Formula & Space group & Functional & Result \\
\hline
AgSnSr$_{2}$ & #123 & DFT-r2SCAN & mean Bader atomic volume of strontium 21.2 Å³; mean Bader atomic volume of silver 37.1 Å³; mean Bader atomic volume of tin 46.1 Å³ \\
NiPdScSn & #216 & DFT-r2SCAN & theoretical energy band gap 0.0 eV \\
SrRuF6 & P-1 & DFT-r2SCAN & ruthenium 4d occupation number per atom 5.6; Ru 4d-band center vs. VBM (occupied states) -4.02 eV; fluorine 2p occupation number per atom 5.6; F 2p-band center vs. VBM (occupied states) -4.78 eV \\
Br$_{3}$GeLa$_{6}$Si$_{2}$ & #12 & r²SCAN+rVV10 & lanthanum 5d occupation number per atom 2.1; La 5d-band center vs. E$_{F}$ (occupied states) -2.20 eV; lanthanum 4f occupation number per atom 0.1; La 4f-band center vs. E$_{F}$ (occupied states) -1.82 eV; germanium 4s occupation number per atom 1.3; Ge 4s-band center vs. E$_{F}$ (occupied states) -7.75 eV \\
AuBa$_{2}$Zn$_{2}$ & #12 & DFT-r2SCAN & shear modulus 8.6 GPa; Young's modulus 23.5 GPa; Poisson's ratio 0.36; theoretical density 6.47 g cm⁻³; bulk modulus of elasticity 27.6 GPa; A^U 0.87 \\
AuIn$_{2}$Mg$_{6}$ & #189 & DFT-r2SCAN & mean Bader atomic volume of magnesium 8.0 Å³; mean Bader atomic volume of gold 48.2 Å³; mean Bader atomic volume of indium 48.6 Å³ \\
PtSr$_{2}$Zn$_{2}$ & #12 & DFT-r2SCAN & interband imaginary permittivity ε″ at 3 eV 7.3; interband imaginary permittivity ε″ at 5 eV 3.6 \\
K$_{3}$O$_{6}$PmPr$_{2}$ & #12 & r²SCAN shifted to the HSE06 gap & refractive index extrapolated to infinite wavelength 1.84; high-frequency dielectric constant ε$_{∞}$ 3.39; refractive index at 589 nm 1.88; zero-frequency electronic birefringence Δn(0) 0.093; birefringence at 589 nm 0.101; V-number 36 \\